| Crystal | Symmetry | Case | Theory | Surface energy σ [J/m^2] |
|---|---|---|---|---|
| HgZn4BeTe6 | C222 | (310) surface | r2SCAN+rVV10 | 0.4 |
| La2O(CO3)2 | P42/m | (110) surface | r2SCAN+rVV10 | 0.4 |
| ordered AlSb<sub>0.75</sub>As<sub>0.25</sub>(110) | I-42m | - | r2SCAN+rVV10 | 0.8 |
| Zr<sub>3</sub>ON(11-23) | R-3 | - | r2SCAN | 1.8 |